## CdSnF6 [Fm-3m], keeping the CaSnF6 lattice
PBEsol results
remark: without LO-TO splitting
maximum zone-center phonon frequency (no LO-TO splitting): 602 1/cm

## Co2GaGe [Fm-3m]
PBEsol results
remark: without LO-TO splitting
maximum zone-center phonon frequency (no LO-TO splitting): 221 1/cm